Formula	Case	Theory	Remark	Result
bare Si0.5Ge0.5(100), with buckled dimers (p(2×2))	N atom (bonded to 2 C and Hf; one of 2 alike) of intact adsorbed Hf(NMe2)4, coverage 0.82 per nm²	r2SCAN+rVV10	one random arrangement of the alloy; a bond of the surface opens	N-C bond distance 1.46 angstrom; N-Hf bond distance 2.05 angstrom; height z (z = 0 at the top heavy atom of the adsorbate-free surface) 3.3 angstrom
monoclinic HfO₂(1̄11) fluorinated to 18.3 F atoms/nm²	N atom (bonded to 2 C and Si) of intact adsorbed SiH3(NiPr2), surface coverage 0.76 nm⁻²	r2SCAN+rVV10	the surface is metastable, as it has a lower form; a bond of the surface opens	N-C bond distance 1.48 angstrom; N-Si bond distance 1.68 angstrom; height z (z = 0 at the top heavy atom of the adsorbate-free surface) 2.4 angstrom
bare h-La₂O₃(0001)	N atom (bonded to 2 C and Si, and to La of the surface; one of 2 alike) of intact adsorbed SiMe2(NMe2)2, surface coverage 0.83 nm⁻²	r2SCAN+rVV10	-	N-C bond distance 1.46 angstrom; N-Si bond distance 1.98 angstrom; N–La bond length to the surface 2.62 angstrom; height z (z = 0 at the top heavy atom of the adsorbate-free surface) 2.0 angstrom